compound & symmetry & system & functional & remark & result \\
\hline
TaWSi4 & P4/mmm & - & r2SCAN meta-GGA & - & heat of formation -0.35 eV/atom \\
rubidium scandium hafnium selenide (RbScHf2Se6) & P-31m & - & r2SCAN meta-GGA & - & mean surface energy of the equilibrium morphology 0.30 J m-2; largest {hkl} Wulff area fraction 46 %; flatness of the minimum-surface-energy crystal shape 2.34; elongation of the crystal's equilibrium form 1; equilibrium morphology sphericity 0.81; formation energy at a particle size of 5 nm -1.633 eV/atom \\
calcium silver tin telluride (Ca6Ag2SnTe3) & C2/m & - & r²SCAN+rVV10 & - & net magnetic moment μ 0.00 μ_B/atom \\
neodymium samarium aluminum oxide (NdSmAl2O6) & R32 & - & r2SCAN meta-GGA & 4f moments left out & net magnetic moment μ 0.00 μ_B/atom \\
CoNi3P2Si6 & R-3m & - & r2SCAN meta-GGA & - & volume per atom 13.0 Å3/atom \\
Cs2Pt (caesium platinide) & P63/mmc & - & r²SCAN+rVV10 & - & heat of formation -0.10 eV/atom \\
orthorhombic dicalcium germanide & - & elements: metals & r2SCAN meta-GGA & another defect is cheaper & minimum anti-site pair energy 5.07 eV \\
Be2GeSiAs4 & I-4 & (114) surface & r2SCAN meta-GGA & may be polar & surface energy per unit area 1.06 J m-2 \\